compound  case  method  remark  E_seg at the most stable segregation site, relative to a substitutional site in bulk TiSi₂ (negative if bound) [eV]
P substituting for Si at the (131) twin boundary in C54 TiSi2  one solute atom per 0.73 nm², with a the shortest axis and c the longest  r²SCAN  not checked against measurements  -0.10